Computed values

r2SCAN+rVV10 run on single Bi atom on a freestanding h-BN monolayer with a tetravacancy made by removing one nitrogen atom and its three nearest neighbours, relaxed adsorbed position, 68 atoms per periodic cell of the sheet finished: HOMO energy relative to the vacuum level on the atom's side = -5.70 eV, LUMO energy relative to the vacuum level on the atom's side = -4.90 eV
rev-vdW-DF2//r2SCAN+rVV10 run on bare (111) face of copper, reaction SiH(NMe2)3 → SiH(NMe2)2* + NMe2* (SiH(NMe2)3 = tris(dimethylamino)silane), 0.88 nm² supercell (remark: not checked against measurements) finished: reaction energy with the products still adsorbed, referenced to the separated reactants = -0.41 eV
r²SCAN run on amorphous InGaZnO4 generated with a cooling rate of 3 K/ps, O atom (bonded to 1 In, 2 Ga and 1 Zn; 3.53 Å from the defect) at interstitial H (charge -1; as a hydroxyl; nearest metals Zn at 2.5 Å, Ga at 2.7 Å, Ga at 2.8 Å, Zn at 2.8 Å and In at 2.9 Å) (remark: not checked against measurements; a learned potential made the glass; metals trap two of the electrons, and in HSE06 such forms are almost never as stable as charge +1; without the cell's charged background, about 0.2 eV higher per unit of positive charge; with the core hole its sign may differ) finished: O 1s binding energy shift in the initial-state approximation, relative to the O mean in the pristine film = 0.04 eV, initial-state O 1s core-level shift (CLS) from the same atom's binding energy in the pristine structure = -0.01 eV
B2GP-PLYP-D3(BJ)//ωB97X-D3(BJ) run on gas-phase dissociative ionization e⁻ + Hthd → (CH3)3CC(OH)CHCO⁺ + tBu + 2 e⁻, parent molecule: 2,2,6,6-tetramethyl-3,5-heptanedione (enol) (remark: this method's mean absolute error is over its lab check's limit) finished: thermodynamic energy threshold E_thr at 0 K = 9.50 eV
B3LYP-D4/C-PCM run on the second intermediate in the aqueous cleavage of the Si-O bond of SiF3-OAs(OH)2 (a cluster model of arsenic-doped oxide) by F⁻, 3 further explicit waters, etchant at 1 mol/L, associative path; at this point: adduct finished: interatomic distance r(Si-O) for the bond to the departing group = 1.767 Å
RPBE run on aluminium nitride [P63mc], ordered substitutional alloy with Si occupying 1/8 of the Al sites, wurtzite, charge-neutral Al7SiN8 supercell, space group P3m1, uniaxial tension along [0001], other stress components relaxed finished: true axial stress σt under 1% tensile strain = 2.60 GPa, true axial stress σt under 2.5% tensile strain = 6.76 GPa, true axial stress σt under 5% tensile strain = 13.8 GPa, true axial stress σt under 7.5% tensile strain = 20.2 GPa, true axial stress σt under 10% tensile strain = 24.9 GPa, true axial stress σt under 11.2% tensile strain = 26.1 GPa
r2SCAN+rVV10 run on bare (0001) face of ruthenium, (cyclopentadienyl)tris(dimethylamido)hafnium adsorbed on a full inhibitor layer of diethyl sulfide (bound by Et2S → C2H5S* + C2H5*; 2.5 per nm²), 1.57 nm² supercell (remark: not checked against measurements) finished: E_ads of the molecule (negative = bound) = -0.90 eV
HISS run on a Ga vacancy near the interface of Al2O3 on GaN(0001), 3.4 Å into the GaN from interface 1, the Ga face, (0001), of GaN against Al2O3, at a site bonded to 4 N, Fermi level at the VBM of GaN, against α-Ga (remark: one site in one model; a hybrid's energy for a metal is a doubtful reference; not checked against measurements) finished: ΔEf, charge state 0 = 7.86 eV, ΔEf, charge state -1 = 9.89 eV, ΔEf, charge state -2 = 12.17 eV
HSE run on monoclinic (P21/c) Hf0.5Zr0.5O2 with Ge on 3.12% of the cation sites and uncompensated vacancies on 3.12% of the O sites, stress-free, one quasi-random Zr16Hf15GeO62 cell (remark: not checked against measurements) finished: direction-averaged clamped-strain static permittivity = 18.4, mean electronic dielectric constant = 4.52, lowest principal static κ at fixed strain = 15.4, intermediate principal static dielectric constant at constant strain = 18.7, largest principal static dielectric constant at fixed strain = 21.0
HSE06 on r2SCAN+rVV10 geometries run on Ce-substituted Pca2₁ Hf0.5Zr0.5O2, 6.25% of cation sites, (001) film, εxx = εyy = +2%, single SQS cell (Hf15Zr15Ce2O64), lowest unconstrained switching pathway found, 32 f.u. switched finished: calculated Eg (at the transition state) = 3.93 eV
ωB97X-D3(BJ) run on gaseous AsOBr3⁻, doublet, anion of: tribromooxoarsenic finished: zero-point vibrational energy = 0.135 eV, smallest harmonic wavenumber = 23 cm^-1, harmonic wavenumber of the highest-frequency mode = 1010 cm^-1
DFT-LDA run on tetragonal HfO2 in P42/nmc with La at 6.25% of the cation sites, compensating O vacancies at 1.56% and non-compensating O vacancies at 1.56% of the O sites, no applied stress, one SQS realization with cell contents Hf30La2O62 (remark: the same calculation in r2SCAN+rVV10 missed its lab check; the tetragonal cell is distorted, and is tetragonal only on average) finished: direction-averaged clamped-strain static permittivity = 30.9, lowest principal static κ at fixed strain = 23.5, intermediate principal static dielectric constant at constant strain = 29.7, largest principal static dielectric constant at fixed strain = 39.4
HSE06 ΔSCF on r2SCAN geometries run on a-In–Ga–Zn–O with cation ratio In:Ga:Zn = 1:4:1, Ga atom (neighbours O at 1.90, 1.90 and 1.91 Å; H at 1.56 Å; nearest metal Ga at 2.92 Å; 1.56 Å from the defect) at an O vacancy holding one H (charge -1; as H on metal; the missing O was bonded to 1 In and 2 Ga; nearest metals Ga at 1.4 Å, In at 1.9 Å, Ga at 2.1 Å, In at 3.4 Å and Ga at 3.5 Å) (remark: not checked against measurements; a learned potential made the glass; metals trap two of the electrons, and in HSE06 such forms are almost never as stable as charge +1; without the cell's charged background, about 0.2 eV higher per unit of positive charge) finished: XPS chemical shift ΔEb of the Ga 2p level relative to its mean in the defect-free film = -0.21 eV
PBE0-D3(BJ) run on gas-phase reaction BH2(NH2) → BH(NH2) + H finished: R(B-H_LG) in the reactant, LG = leaving group = 1.196 Å, total Mayer-Wiberg bond order to the leaving ligand = 0.98, relaxed bond stiffness (inverse compliance) of the bond being cleaved = 371 N/m, Σq_Bader over the atoms of the leaving ligand, reactant state = -0.64 e, electronic bond dissociation energy without fragment relaxation = 451 kJ/mol
optB88-vdW//rev-vdW-DF2 run on the reaction SiHBr3* → SiHBr2* + Br* on Si-terminated C49-TiSi2(021) (axes a < c < b) (remark: the same calculation in rev-vdW-DF2 missed its lab check; the saddle is mainly another motion than the bond's breaking; further bonds break past the saddle) finished: activation energy (Ea) relative to the adsorbed reactant state = 0.22 eV, transition-state energy relative to the gas-phase reactant = -0.32 eV
HSE06 (relaxed in HSE06) run on V_O defect in amorphous In-Ga-Zn oxide, In/Ga/Zn = 3/1/1 (remark: a learned potential made the glass; not checked against measurements) finished: standard deviation over samples of the barrier to long-range migration out of the deepest site, charge state +2 = 0.36 eV